Computed values

[RPBE on rescaled rev-vdW-DF2 geometries] Br_Si in C54-TiSi2(131) (Si/Ti termination, site depth 4.6 Å), axes a < b < c (remark: the same calculation in rev-vdW-DF2 missed its lab check on pure metals): substitution energy (Br taken from gaseous HBr minus ½ H2, Si returned to solid Si) = 2.40 eV
[RPBE on rescaled rev-vdW-DF2 geometries] As_Ru defect 4.4 Å below the Ru(10-11) surface (remark: the same calculation in rev-vdW-DF2 missed its lab check on pure metals): substitution energy (As taken from gaseous AsH3 minus 3/2 H2, Ru returned to solid Ru) = 0.43 eV
[rev-vdW-DF2] Zn_N in the outermost plane of the TiN(100) surface, Zn relaxes off the site (remark: this method missed its lab check on pure metals; run without spin, though it may be magnetic): substitution energy (Zn taken from solid Zn, N returned to gaseous NH3 minus 3/2 H2) = 2.57 eV, segregation energy (from the like site 4.3 Å deep, negative if this site is favored) = -3.82 eV
[r²SCAN+rVV10 on rescaled rev-vdW-DF2 geometries] Sc-doped stepped Rh(211) (one substitutional dopant in the top plane) (remark: the same calculation in rev-vdW-DF2 missed its lab check on pure metals; the slab may have a lower magnetic state): substitution energy (Sc taken from solid Sc, Rh returned to solid Rh) = -2.96 eV, segregation energy (from the like site 4.5 Å deep, negative if this site is favored) = -1.01 eV
[r2SCAN meta-GGA] P on Mo's site in amorphous MoN, mean over sites (remark: not checked against measurements; a learned potential made the glass): substitution energy (against bulk P and bulk Mo) = 1.58 eV
[r²SCAN+rVV10 on rescaled rev-vdW-DF2 geometries] Mg in place of one N atom 0.8 Å below the N-terminated ε-TaN(10-11) surface, Mg relaxes off the site (remark: the same calculation in rev-vdW-DF2 missed its lab check on pure metals): substitution energy (Mg taken from solid Mg, N returned to gaseous NH3 minus 3/2 H2) = 1.33 eV
[r²SCAN+rVV10 on rescaled rev-vdW-DF2 geometries] In_Ti in Ti5Si3(0001) (Si/Ti-terminated, site depth 3.8 Å) (remark: the same calculation in rev-vdW-DF2 missed its lab check on pure metals; the slab may have a lower magnetic state): substitution energy (In taken from gaseous InH3 minus 3/2 H2, Ti returned to solid Ti) = 0.57 eV
[BEEF-vdW on rescaled rev-vdW-DF2 geometries] tin replacing one molybdenum atom 0.1 Å below the tetragonal MoSi2(110) surface terminated by molybdenum and silicon, Sn relaxes off the site (remark: the same calculation in rev-vdW-DF2 missed its lab check on pure metals): substitution energy (Sn taken from solid α-Sn, Mo returned to solid Mo) = 1.42 eV, segregation energy (from the like site 4.6 Å deep, negative if this site is favored) = -4.33 eV
[BEEF-vdW on rescaled rev-vdW-DF2 geometries] Ga in place of one Ni atom 5.2 Å below the ferromagnetic Ni(100) surface (remark: the same calculation in rev-vdW-DF2 missed its lab check on pure metals): substitution energy (Ga taken from gaseous GaH3 minus 3/2 H2, Ni returned to ferromagnetic solid Ni) = -2.35 eV
[r²SCAN+rVV10 on rescaled rev-vdW-DF2 geometries] Hf_Mo defect 5.2 Å below the Mo(111) surface (remark: the same calculation in rev-vdW-DF2 missed its lab check on pure metals): substitution energy (Hf taken from solid Hf, Mo returned to solid Mo) = -0.12 eV
[r²SCAN+rVV10 on rescaled rev-vdW-DF2 geometries] single Ti-for-Ni substitution 4.3 Å under the terminating Al plane of NiAl(100) (remark: the same calculation in rev-vdW-DF2 missed its lab check on pure metals; the clean slab may be magnetic): substitution energy (Ti taken from solid Ti, Ni returned to ferromagnetic solid Ni) = 2.12 eV